| crystal | space group | system | method | remark | result | experiment |
|---|---|---|---|---|---|---|
| tetragonal Ca₃Ge₈La | P-4m2 | biaxial ε∥ = +0.5%, (100) plane | r2SCAN | - | V/N 23.7 Å³/atom | - |
| tetragonal PdTi₂Zn | P4/mmm | - | PBEsol | - | V/N 15.1 Å³/atom | - |
| orthorhombic MnNi₃ | Pmmm | - | MACE-MPA-0 (machine-learned potential) | - | formation energy from the elements -0.05 eV per atom | - |
| TiFeI6 | R3 | - | LDA+U | - | net magnetic moment μ 0.50 μB per atom | - |
| tetragonal O₆Sr₂TiZr | I4/m | (100) biaxial strain, ε∥ = +1.5%, ε⊥ = 0 | PET-MAD-S 1.6 (machine-learned potential) | - | strain energy 6.992 meV atom⁻¹; mean biaxial stress (tension positive) 5.575 GPa | - |
| orthorhombic Co₄Ga₄La₃ | Immm | - | PBE | - | a-axis lattice constant 4.518 angstrom; lattice parameter b 6.547 angstrom; length of lattice vector c 14.31 angstrom | - |
| Pb2SiGeN4 | P3m1 | +1% biaxial strain in the (0001) plane | PBE+D3(BJ) | - | strain along the (0001) plane normal -0.242 % | - |
| orthorhombic K₂NbO₆Ta | Pmm2 | shear strain of +1.2% between the [001] and [100] directions | PBE | doubtful: the cells may differ in a second way, such as a distortion that only some of them made, so their differences needn't come from the stated change | electron effective mass m* 0.47 m_0 | - |
| rhombohedral LiNbS₃ | R3c | biaxial ε∥ = +1%, (0001) plane | PBE | - | computed minimum direct band gap 1.019 eV | - |
| tetragonal Ba₂CaS₆W | I4/m | biaxial ε∥ = -2%, (001) plane | PBE | - | V/N 24.8 Å³/atom | - |
| tetragonal lead titanium oxide | P4mm | - | LDA | - | wavenumber of the lowest-lying optical phonon at the Brillouin zone centre (negative if imaginary) 73.49 1/cm; direction-averaged optical dielectric constant 7.615; isotropically averaged refractive index n(λ → ∞) 2.760 | electronic permittivity = 7 (300 K), refractive index = 2.75 (tetragonal, at 589 nm) |
| orthorhombic C₆GeSi₇ | Imm2 | - | LDA | doubtful: it includes the strain energy of another functional's geometry | formation energy from the elements -0.04 eV per atom | - |
| tetragonal AlCuSe₄Si | I-4 | biaxial ε∥ = +1.5%, (001) plane | PBE | - | wavenumber of the lowest-lying optical phonon at the Brillouin zone centre (negative if imaginary) 70.60 1/cm | - |
| orthorhombic AlBi₃Fe₂O₉ | Cmmm | - | r2SCAN | - | net magnetic moment μ 0.55 μB per atom | - |
| tetragonal Al₂GaSb₄Sc | P4/mmm | - | rSCAN | - | DOS near EF (about ±0.2 eV) 0.459 states/eV per atom | - |
| L12 AuCu₃ | - | in the unit cell of Co₃Au | PET-OMat-S (machine-learned potential) | - | Voigt–Reuss–Hill shear modulus 53.50 GPa; polycrystalline Young's modulus (Hill) 146.7 GPa; elastic tensor component C11 228.9 GPa; elastic tensor component C12 169.4 GPa; elastic tensor component C44 79.17 GPa; Poisson's ratio (Hill) 0.371 | unstrained AuCu3 (L1_2, Pm-3m): C44 = 68 GPa (single crystal, 298 K); unstrained AuCu3 (Pm-3m): C11 = 190.7 GPa (single crystal); unstrained AuCu3 (fcc, Fm-3m): Young's modulus = 114.74 GPa (polycrystal); unstrained AuCu3 (fcc, Pm-3m): C12 = 138.3 GPa (single crystal, ordered) |